Calculated properties

compound  space group  system  functional  remark  result
PbHgZn2Te4  Cm  -  PET-OMat-S (machine-learned potential)  without LO-TO splitting  top optical phonon 171 cm-1
MoSSe  -  isolated sheet  GGA-PBE  doubtful  electron affinity 3.57 eV
InGaPAs  R3m  +3.6% biaxial strain in the (0001) plane  r²SCAN  -  strain normal to the (0001) plane -1.753 %
monoclinic Cd₄ZnSeS₄  Cm, #8  +2.4% [010] uniaxial strain, lateral dimensions fixed  GGA-PBEsol  -  mean distance to the nearest neighbour 2.471 Å; shortest distance from Se to its first shell of neighbours 2.620 Å; longest distance from Se to its first shell of neighbours 2.631 Å
triclinic La₅Os₃CoO₁₆  P1̄, #2  -  PBE+U  -  volume 13.1 Å³/atom
orthorhombic Rb₂Pd₃Te₄  Fddd, #70  +3% [100] uniaxial strain, lateral dimensions fixed  GGA-PBE  -  mean electron mass 0.59 m_e
monoclinic Cs₅RbBr₆  P2/m, #10  -  PW91  -  calculated band gap 4.37 eV
tetragonal Cd₂STe  P4̄m2, #115  biaxially strained by +1.5% in the (110) plane  Stillinger-Weber (force field)  -  energy relative to the unstrained cell 3.395 meV/atom; mean in-plane stress, positive in tension 1.226 GPa